1. unsupported (001) nanosheet comprising 6 cationic layers of t-ZrO2 (P42/nmc), Miller indices referred to a 3.6 × 3.6 × 5.2 Å cell, under -3% biaxial strain, clean surfaces: r2SCAN+rVV10 (remark: not checked against measurements; the k-mesh can miss a band edge) two-surface average ionization energy (IE) 7.99 eV, depth of the conduction band minimum below the vacuum level, averaged over both faces 3.75 eV, calculated VBM–CBM gap (counting any surface states) 4.23 eV